First-principles data

r2SCAN+rVV10 run on clean molybdenum (110) surface, full inhibitor layer of (dimethylamino)dimethyl(3,3,3-trifluoropropyl)silane (bound by SiMe2(C2H4CF3)(NMe2) → SiC7H15NF3* + ½ H2), 1.54 nm² slab cell, inhibitor loading 2.0 molecules/nm² finished: E_vac − EF = 3.88 eV
r2SCAN+rVV10 run on disordered RuO2 adlayer on Ru(0001) with surface OH coverage of 3.8 per nm² (model of native RuOx on Ru), full inhibitor layer of butylphosphonic acid (bound by BuPO3H2 + OH* → PC4H10O3* + H2O), 1.57 nm² slab cell, inhibitor loading 3.8 molecules/nm² (remark: one patch of a glass that a learned potential made; sensitive to the site; some protons have moved) finished: E_vac − EF = 5.07 eV
r2SCAN+rVV10 run on clean tungsten (110) surface, inhibitor layer of 1,2-ethanedithiol (bound by ethanedithiol → C2H5S2* + ½ H2), 1.48 nm² slab cell, inhibitor loading 0.7 molecules/nm² finished: E_vac − EF = 3.96 eV
r2SCAN+rVV10 run on bare TiN(100), inhibitor layer of 1-hexene (bound by BuCHCH2 → C6H11* + ½ H2), 1.78 nm² cell, 0.6 molecules per nm² (remark: this layer may not form) finished: E_vac − EF = 2.91 eV
r2SCAN+rVV10 run on clean rhodium (111) surface, full inhibitor layer of butanethiol (bound by BuSH → C4H9S* + ½ H2), 0.99 nm² slab cell, inhibitor loading 7.0 molecules/nm² finished: E_vac − EF = 3.04 eV
r2SCAN+rVV10 run on clean copper (111) surface, full inhibitor layer of diethyl disulfide (bound by Et2S2 → 2 C2H5S*), 1.48 nm² slab cell, inhibitor loading 2.7 molecules/nm² finished: E_vac − EF = 3.31 eV
r2SCAN+rVV10 run on clean ruthenium (0001) surface, inhibitor layer of (dimethylamino)dimethyl(octyl)silane (bound by SiMe2(nOct)(NMe2) → SiC12H28N* + ½ H2), 1.57 nm² slab cell, inhibitor loading 0.6 molecules/nm² finished: E_vac − EF = 3.90 eV
r2SCAN+rVV10 run on bare β-Mo2N(001), A = 1.44 nm² per cell (remark: r2SCAN+rVV10's magnetism here may be an artefact; the slab has a lower form) finished: E_vac − EF = 3.78 eV
r2SCAN+rVV10 run on clean NiAl(110), full inhibitor layer of butanethiol (bound by BuSH → C4H9S* + ½ H2), 0.92 nm² slab cell, inhibitor loading 6.5 molecules/nm² finished: E_vac − EF = 2.62 eV